Computed values

Task: estimate the GGA-PBEsol result for Fe6Si (No. 166).
Answer: density of states within about 0.2 eV of the Fermi energy 0.886 states/eV per atom, DOS spin polarization near EF 37.53 %, maximum site-projected spin moment 2.254 μB, magnetocrystalline anisotropy energy (positive for an easy axis) 0.038 meV/atom, magnetocrystalline anisotropy energy density (positive for an easy axis) 0.564 MJ/m³ and orbital part of the moment on the most strongly magnetic element 0.039 μB